{"formula": "Ir₆SnGe₂B₆", "sg": "Fmmm, #69", "xc": "r²SCAN", "mean atomic volume [Å³ per atom]": 12.2}